Computed values

r2SCAN meta-GGA predicts that Bi5Al3Br12 [R-3c] has an E_g (r2SCAN, no SOC) of 1.84 eV. r2SCAN meta-GGA gives Zr6CI14 [Cmce] an E_g (r2SCAN, no SOC) of 0.93 eV. r2SCAN meta-GGA gives K2LiCoH6 [P-3m1] an E_g (r2SCAN, no SOC) of 2.56 eV. r2SCAN meta-GGA predicts that CaAcAlS4 [P21/m] has an E_g (r2SCAN, no SOC) of 2.28 eV. r2SCAN meta-GGA gives Rb2AuI5 [I4mm] an E_g (r2SCAN, no SOC) of 0.56 eV. r2SCAN meta-GGA predicts that Y4Al4O11 [P1] has an E_g (r2SCAN, no SOC) of 2.20 eV. r2SCAN meta-GGA gives K3Ca2HgF9 [P-3m1] an E_g (r2SCAN, no SOC) of 4.26 eV. r2SCAN meta-GGA gives Cs5AgF6 [C2/m] an E_g (r2SCAN, no SOC) of 3.69 eV. r2SCAN meta-GGA gives BaCaZnSb2 [Cmc21] an E_g (r2SCAN, no SOC) of 0.37 eV. r2SCAN meta-GGA predicts that FrAtCl2 [R-3m] has an E_g (r2SCAN, no SOC) of 2.31 eV. r2SCAN meta-GGA predicts that ordered Mg0.4Cd0.6Te0.2S0.8 [I-4m2] has an E_g (r2SCAN, no SOC) of 1.39 eV. r2SCAN meta-GGA predicts that C10H20Cl2N4Pd [P21/c] has an E_g (r2SCAN, no SOC) of 2.31 eV. r2SCAN meta-GGA predicts that K3ReTeO8 [R3m] has an E_g (r2SCAN, no SOC) of 3.65 eV. r2SCAN meta-GGA gives Na4Al3Ge3O12Cl [P-43n] an E_g (r2SCAN, no SOC) of 4.88 eV. r2SCAN meta-GGA gives Cs3HSe [Pmmn] an E_g (r2SCAN, no SOC) of 2.91 eV. r2SCAN meta-GGA predicts that C9H12N2O3S [P-1] has an E_g (r2SCAN, no SOC) of 3.09 eV.